V6PdAs [Pm-3] / r2SCAN meta-GGA / Bader volume averaged over V sites 11.5 Å³ / Bader volume averaged over Pd sites 19.7 Å³ / Bader volume averaged over As sites 19.1 Å³
SmSI [R-3m] / r2SCAN+rVV10 / Bader volume averaged over Sm sites 18.6 Å³ / Bader volume averaged over S sites 28.8 Å³ / Bader volume averaged over I sites 50.1 Å³